Compound	Space group	Method	Result
SnHfO₄	Cmmm	G0W0 with spin-orbit coupling	calculated band gap 4.66 eV
AlIn₃O₆	Ia-3	r2SCAN	magnetization M 0.00 μB per atom